{"compound": "Eu2CuAuBi2", "space_group": "P3m1, trigonal", "method": "r²SCAN+rVV10", "sizes of spin moments (with spin-orbit coupling, Eu) [μB]": 6.83, "net spin moment (with spin-orbit coupling) [μB per formula unit]": 13.98}